Computed values

Within r2SCAN meta-GGA, a neutral arsenic-on-aluminum antisite defect (site 1 of 2) in Al2As3Ga2Sb [#156] (32-atom supercell, elemental reference states) is found to have a formation energy of 2.42 eV. A neutral vacant zinc site in CdMgO4Zn2 [#25] (32-atom supercell, elemental reference states) was studied in TM (remark: doubtful: it includes the strain energy of another functional's geometry), where its formation energy equals 5.78 eV. A neutral vacant magnesium site (site 2 of 5) in Mg15Mn [#187] (48-atom host supercell, Mg-rich regime) was studied in rMS-RPBEl (remark: doubtful: it includes the strain energy of another functional's geometry), where its formation energy equals 0.70 eV. A neutral vacant selenium site (site 3 of 3) in Se6TeZn7 [#44] (28-atom supercell, elemental reference states) was studied in DFT (PBEsol), where its formation energy equals 3.56 eV.